Computed values

When an O atom (bonded to 2 Ga; 3.13 Å from the defect) at an O vacancy holding one H (charge -1; as H on metal; the missing O was bonded to 3 Ga; nearest metals Ga at 1.5 Å, Ga at 1.8 Å, Ga at 2.2 Å, Ga at 3.3 Å and Ga at 3.4 Å) in amorphous Ga2O3 is calculated with LAK on r2SCAN geometries (remark: such values missed their lab check; a learned potential made the glass; metals trap two of the electrons), the ¹⁷O NMR quadrupolar coupling parameter C_Q is 5.31 MHz.
We ran ωB97X-D3(BJ) on the product complex of the gas-phase reaction Ru(cyclo[CHCHCHCHN])(EtCp) + Si(NH2)4 → Ru(cyclo[CHCHCHCHN])(NHSi(NH2)3) + EtCpH (singlet; second reactant: a molecular model of an amino group; surface modeled: silicon nitride; EtCpH: 1-ethylcyclopentadiene) and found that its r_Ru–C (bond cleaved in the reaction) is 2.17 Å, its Mayer bond index of the Ru-C bond that the reaction cleaves is 1.36, its r_H–N (bond cleaved in the reaction) is 2.34 Å, its Mayer bond index of the H-N bond that the reaction cleaves is 0.00, its Ru-N bond distance (bond that forms during the reaction) is 2.09 Å and its Ru-N Mayer bond order (bond formed by the reaction) is 0.64.
We ran r²SCAN on an O atom (neighbours Zn at 1.95 Å (which has 2 O), Zn at 1.98 Å (4 O), In at 2.10 Å (4 O), In at 2.39 Å (6 O); 3.16 Å from the defect) at an O vacancy holding one H (charge 0; as H on metal; the missing O was bonded to 1 In and 2 Zn; nearest metals Zn at 1.8 Å, Zn at 1.9 Å, In at 2.7 Å, Zn at 3.2 Å and Zn at 3.7 Å) in amorphous In-Zn-O with In:Zn = 1:1 (remark: not checked against measurements; a learned potential made the glass; this form is never the stable one in HSE06) and found that its ¹⁷O Fermi contact term is -44.0 MHz, its principal ¹⁷O hyperfine coupling constant of smallest magnitude is -34.0 MHz, its ¹⁷O hyperfine coupling Ayy (intermediate-magnitude principal value) is -34.9 MHz and its principal ¹⁷O hyperfine coupling constant of largest magnitude is -63.2 MHz.
We ran r²SCAN on Cu_i at the 90° Ga-core Shockley partial in GaSb (space group F-43m, No. 216) (Burgers vector 1/6⟨112⟩, line along ⟨110⟩, glide plane (111), core structure: glide set, with the double-period reconstruction, one defect per 17.3 Å of line) (remark: this method missed its lab check in Si; includes the potential of a charged line, which depends on the cell) and found that its defect–dislocation binding energy for q = +1, positive for attraction is 0.74 eV.
When In-doped anatase TiO2 with 2 In on the Ti sublattice and 2 H at interstitial sites per 8 f.u. (relaxed to zero stress, lowest-energy configuration sampled, SG P1, axes as in ideal anatase, a ≤ b) is calculated with LDA (remark: the same calculation in r2SCAN+rVV10 missed its lab check), the soft-mode dielectric strength normalised to the sum over all polar phonons (E ∥ c) is 0.21.
When Be-substituted SiGe (F-43m, Si-site dopant fraction 6.25%, dopant concentration 1.5×10²¹ cm⁻³) (ordered alloy phase, periodic dopants in the neutral charge state, undoped r2SCAN lattice vectors, spin-orbit effects omitted) is calculated with TASK on r2SCAN geometries (remark: not checked against measurements), the rms hole–defect scattering matrix element of the dopant multiplied by supercell volume Ω, for q = 0.80 Å⁻¹ at 0.36 eV from the valence band maximum is 120 eV Å³.
We ran HSE06 ΔSCF on r2SCAN+rVV10 geometries on a surface Zn atom (bonded to 3 O; 1.4 Å below the adsorbate-free surface's top heavy atom) beside intact adsorbed SiH4 on hydroxylated w-ZnO(0001) with a bridging OH coverage of 5.6 nm⁻² (adsorbed at a surface density of 0.92 × 10¹⁴ per cm²) (remark: its lab check passed, but had no case like this; the slab has an unscreened polarization field; the slab's own field lowers the top's lines by roughly 0.2 eV against the substrate's; at best metastable, as a reacted form is lower; a bond of the surface opens) and found that its Zn 2p3/2 binding energy shift relative to the substrate peak is 0.55 eV.
We ran r²SCAN on Mg on Hf's site next to Ti on Hf's site in HfZrO4 (space group Pc) (polar orthorhombic phase, Hf and Zr in alternate (001) planes, charge 0) (remark: such values missed their lab check) and found that its O 1s EB(defective) − EB(pristine) in the initial-state picture for an atom 4.8 Å from the defect centre is 0.16 eV.
We ran PBEsol ΔSCF on HSE06 geometries on an O atom (bonded to 2 Si at 1.65 to 1.86 Å, 1 La at 2.46 Å and 1 Hf at 2.58 Å; bonded to the added La; 0.5 Å into the amorphous SiO2 from the interface) at an O vacancy with 2 La in place of Hf and Zr beside it (charge -2; 0.8 Å into the orthorhombic Hf0.5Zr0.5O2 from the interface) in a stack of amorphous SiO2 with an orthorhombic Hf0.5Zr0.5O2(100) overlayer (remark: atoms' shifts narrowly missed their lab check; one small model of the interface; the alloy is an ordered stand-in; includes this model's interface dipole) and found that its ΔEB(O 1s) relative to the mean defect-free o-Hf0.5Zr0.5O2 line is 0.84 eV, its initial-state part of the O 1s shift relative to the mean line inside the orthorhombic Hf0.5Zr0.5O2 without the defect is 0.15 eV and its final-state (screening) component of the O 1s binding-energy shift with respect to the mean peak position inside the orthorhombic Hf0.5Zr0.5O2 without the defect is 0.69 eV.
We ran HSE06 ΔSCF on r2SCAN+rVV10 geometries on an O atom (bonded to C, and to Ga of the surface) of intact adsorbed CoCp(CO)2 on clean GaN(10-10) (adsorbed at a surface density of 1.01 × 10¹⁴ per cm²) (remark: not checked against measurements) and found that its core-level O 1s binding-energy shift (relative to O bonded to C in gaseous CoCp(CO)2) is -2.39 eV.
When the band of the antisymmetric Si-C stretch of CH3 bonded to Si (mixed with the skeletal bend at Si bonded to two C and two O; rock of CH3 bonded to Si; one mode per cell) at the reacting site after the step O-H* + SiMe3(OMe) → O-SiMe2(OMe)* + CH4 on amorphous SiO2 with a surface OH density of 4.1 nm⁻² (1.5 nm² per periodic cell) is calculated with GGA-PBEsol (remark: not checked against measurements; one small patch, and a learned potential made the glass; the product may have lower forms), the IR intensity per cell from the dynamic dipole normal to the surface is 0.1 km/mol.
When one Cl2 molecule in Si36O75H6 model of amorphous SiO2 with a 1:6 OH-to-Si ratio is calculated with r2SCAN on r2SCAN+rVV10 geometries (remark: not checked against measurements; the glass is a bond-switching model), the median lowest-site insertion energy E_ins (5 cells, free-gas reference, negative = bound) is -0.15 eV.
When B trapped at a vacancy of Pd in Pd2Si (space group P-62m) (the lowest of the inequivalent Pd sites, B next to 2 Si and 4 Pd, including the vacancy's formation, B taken from B2H6 with release of H2, removed Pd referred to the pure element) is calculated with PBEsol on rescaled r2SCAN geometries (remark: not checked against measurements; a site further from the vacancy may bind it more), the heat of solution without zero-point correction is 2.82 eV and the dissolution energy with r2SCAN zero-point correction is 2.47 eV.
When atomic H adsorbed on Si-terminated PtSi(011) (axes b < a < c) precovered with 5.7 F per nm² (1.58 nm² cell) is calculated with r2SCAN+rVV10//rev-vdW-DF2 (remark: the same calculation in rev-vdW-DF2 missed its lab check on clean surfaces; the surface itself rearranges; the layer rearranges into a lower form than its reference; an adsorbed state may be short-lived), the formation energy relative to H2(g) is 0.01 eV and the change in adsorption energy relative to the clean surface (positive = weaker binding) is 0.83 eV.
When an O atom (bonded to 2 In and 1 Zn; 2.40 Å from the defect) at an O vacancy (charge +2; the missing O was bonded to 2 In and 1 Ga; nearest metals In at 2.1 Å, In at 2.4 Å, Ga at 2.8 Å, Ga at 3.1 Å and Zn at 3.3 Å) in amorphous In-Ga-Zn oxide (In:Ga:Zn = 2:3:1) is calculated with LAK on r2SCAN geometries (remark: such values missed their lab check; a learned potential made the glass; includes a lasting rearrangement of the glass), the ¹⁷O NMR quadrupolar coupling parameter C_Q is 4.92 MHz.
When the etch step Br2(g) → Br (on a further Si and a further Si) + Br (on a further Si), with the surface's Si-Si parted (the first reaction of Br2 near the Si-Si back bond of (*Si)2SiBr2; once the site has reacted with 1 HBr) on Si(100)-(2×1):H with one H per dimer atom (A_cell = 1.18 nm²) is calculated with rev-vdW-DF2//r2SCAN+rVV10 (remark: not checked against measurements), the pre-reaction adsorption energy (negative = favorable) is -0.45 eV and the E_rxn (product minus isolated reactants) is -0.61 eV.
When a Pb-for-Ga substitution in luzonite Ga0.75Al0.25As (atomically ordered alloy, each species in equilibrium with its pure elemental phase) is calculated with r2SCAN with HSE06 band edges (remark: not checked against measurements), the E_form (EF at midgap) is 1.70 eV and the favoured charge state with the Fermi energy at the middle of the band gap is 1 e.
When an O atom (bonded to 4 In; 2.62 Å from the defect) at an O vacancy holding one H (charge +1; as H on metal; the missing O was bonded to 2 In and 2 Zn; nearest metals Zn at 1.5 Å, In at 2.2 Å, In at 2.3 Å, Zn at 2.3 Å and Zn at 3.4 Å) in amorphous oxide with a metal composition of In:Ga:Zn = 3:1:1 is calculated with LAK on r2SCAN geometries (remark: such values missed their lab check; a learned potential made the glass; the sign means little, as η is near 1), the ¹⁷O NMR quadrupolar coupling parameter C_Q is 1.42 MHz.
We ran HSE06 ΔSCF on r2SCAN+rVV10 geometries on an O atom (bonded to C) of intact adsorbed CO on bare non-crystalline Al2O3 (adsorbed at a surface density of 0.90 × 10¹⁴ per cm²) (remark: one small patch, and a learned potential made the glass; less sure, as electrons probably drifted into a level that the hole pulls down) and found that its O 1s core-level binding energy (CLBE, from the surface's pre-adsorption vacuum level, aligned to one measured peak) is 541.93 eV and its O 1s binding energy shift relative to the substrate peak is 5.10 eV.
We ran rev-vdW-DF2 on the band of the symmetric stretch of H bonded to two B (one mode per cell) at the reacting site after the step N-H* + B2H6 → N-B2H5* + H2 on β-Si3N4(0001) with 6.0 NH2 and 6.0 NH per nm² (1.5 nm² cell) (remark: such values missed their lab check in r2SCAN+rVV10; the product may have lower forms) and found that its harmonic frequency is 1961 1/cm.
We ran HSE on the In vacancy complexed with a Si-for-Ga substitution in InGaZnO4 (space group P2/m, No. 10) (ordered cation arrangement, at the In site with 6 O nearest neighbours, mean distance 2.19 Å, net magnetization 2 μB in charge state 0 and 1 μB in charge state -1) (remark: one charge is never the lowest (negative U); the same atoms are lower as another defect; such energies were too low in their lab check) and found that its classical (Franck-Condon) emission energy for radiative electron capture at charge 0 is 0.81 eV and its Franck-Condon photoionization energy for hole release from charge 0 is 2.21 eV.
We ran r2SCAN+rVV10 on a freestanding (111)-oriented ZrO2 thin film 6 cation layers thick, cut from the ferroelectric orthorhombic Pca2_1 phase (c-polarized, +P face with 1 extra OH⁻ and −P face with 1 extra H⁺, doped 2 Al for Zr with 1 O vacancy per 46 Å² cell, dopants at the −P surface) (remark: this method missed its lab check; includes a lasting rearrangement of the host) and found that its ΔE_seg vs. mid-slab site (< 0 if segregation is favored) is -0.596 eV per Al.
When Zn/Hf co-substituted wurtzite Al0.67Sc0.33N with cation-site fractions of 2.08% Zn and 2.08% Hf (zero stress, single Al30Sc16HfZnN48 SQS, lowest-energy unconstrained switching path found, 48 f.u. reversed) is calculated with r2SCAN+rVV10 (remark: not checked against measurements; its saddle is one of uniform reversal), the ferroelectric switching barrier is 67.2 meV per formula unit.
When a C atom (bonded to 3 H, and to 2 Co of the surface) of intact adsorbed AlMe2Cl on bare Co(0001) (coverage 1.19 per nm²) is calculated with r2SCAN ΔSCF on r2SCAN+rVV10 geometries (remark: not checked against measurements; partly dissociated, with a bond stretched by over 18%; at best metastable, as a reacted form is lower), the C 1s CLS (reference: C bonded to 3 H and Al in AlMe2Cl gas, WF of the adsorbate-free surface added) is -0.92 eV, the initial-state part of the C 1s shift (relative to C bonded to 3 H and Al in gaseous AlMe2Cl, after adding the adsorbate-free surface's work function) is 2.28 eV and the final-state (screening) part of the C 1s shift (relative to C bonded to 3 H and Al in gaseous AlMe2Cl, after adding the adsorbate-free surface's work function) is -3.20 eV.
When the third transition state in the aqueous cleavage of the Si-Si bond of SiH2-Si on an edge of a ten-atom cage cut from silicon and capped with H, as on a (100) face (a cluster model of silicon) by F⁻ with NH4⁺ (3 further explicit waters, etchant at 1 mol/L, its parts already together, associative path; at this point: Si-O forms and H transfer) is calculated with ωB97M-V/SMD//B3LYP-D4, the IAO charge on the central Si atom is 0.94 e, the q_IAO(leaving Si) is -0.21 e and the Wiberg bond order (WBO) of the forming silicon–oxygen bond is 0.41.
When SiH3F on the Si-terminated ZrSi2(021) surface (axes c < a < b) is calculated with detailed balance with unit sticking on rev-vdW-DF2 (remark: this method missed its lab check on binding energies), the log10(kd/s⁻¹) for desorption at 200 °C is 11.0, the log10(kd/s⁻¹) for desorption at 300 °C is 11.7 and the log10(kd/s⁻¹) for desorption at 400 °C is 12.2.
We ran PBEsol on HSE06 geometries on a P-for-Si substitution complexed with a N-for-O substitution in ZrSiO4 (space group I41/amd, No. 141) (charge -1, spin 1/2, about C1 symmetry, nucleus: O with 1 P at 1.55 Å and 2 Zr at 2.25 to 2.27 Å, 2.27 Å from the atom with the most spin) (remark: this charge is never the stable one) and found that its isotropic hyperfine parameter a for ¹⁷O is 4.95 MHz, its axial component of the ¹⁷O hyperfine tensor, (A∥ − A_iso)/2 is -0.37 MHz, its oxygen-17 quadrupole coupling constant (QCC) is -4.79 MHz and its atomic spin population (Voronoi partitioning) is 0.024 electrons.
When a P-for-Ge substitution complexed with an Al-for-Ge substitution in hexagonal GeO2 (charge 0, C1 symmetry, local vibrational mode: the highest of 12, mainly a stretch of O-P) is calculated with HSE06 at r2SCAN's lattice (remark: its lab check passed, but had no case like this), the harmonic vibrational frequency is 1202 1/cm.
We ran LAK on r2SCAN geometries on an In atom (bonded to 5 O at 2.08 to 2.30 Å) in amorphous oxide with a metal composition of In:Ga:Zn = 4:1:1 (non-defective cell, melt-quench realization 6) (remark: such values missed their lab check, which had only other elements; a learned potential made the glass) and found that its ¹¹⁵In C_Q is 211 MHz.
We ran r2SCAN ΔSCF on a Mg-for-Ga substitution complexed with antisite Ga on the As sublattice in GaAs (charge -1, atom: As with 3 Ga at 2.43 to 2.44 Å and 1 Mg at 2.52 Å, 2.5 Å from the defect) (remark: such values missed their lab check; one k-point can split like atoms by about 0.3 eV) and found that its As 3d core-level shift relative to the perfect crystal is -0.56 eV, its initial-state term of ΔEB(As 3d) (defective minus perfect crystal) is -0.61 eV and its final-state term of the As 3d CLS (referenced to the defect-free bulk) is 0.05 eV.
When a surface C atom (bonded to 3 C, and to Si of the adsorbate; 0.2 Å above the adsorbate-free surface's top heavy atom) beside reacted SiMe3Cl (split into C2H6ClSi (on C) and CH3 (on C)) on clean, symmetrically dimerized (2×1) diamond(100) surface (adsorbed at a surface density of 0.99 × 10¹⁴ per cm²) is calculated with PBEsol ΔSCF on r2SCAN+rVV10 geometries (remark: its lab check passed, but had no case like this; other products may be lower), the C 1s core-level binding energy (CLBE, from the surface's pre-adsorption vacuum level, aligned to one measured peak) is 290.36 eV and the C 1s binding energy shift relative to the substrate peak is -0.70 eV.
When the reaction O-H* + MgCp2 → O-Mg(C5H5)* + CpH (first ligand exchange) on hydroxylated monoclinic ZrO2(-111), with 4.5 bridging OH per nm² (A_cell = 1.33 nm²) is calculated with r2SCAN+rVV10, the TS bond length of the new H-C bond is 1.31 Å, the TS bond length of the new Mg-O bond is 2.00 Å, the saddle-point distance R(O···H) of the bond broken in the reaction is 1.36 Å, the Mg-C distance at the transition state (a bond that the reaction breaks, shortest of 5) is 2.69 Å, the Mg-C distance at the transition state (a bond that the reaction breaks, longest of 5) is 3.81 Å and the saddle-point imaginary-mode frequency (lower bound) is 942 1/cm.